First-principles data

| formula | functional | V/N [Å^3/atom] |
|---|---|---|
| CdI2-type HfS2 | optB88-vdW | 22.3 |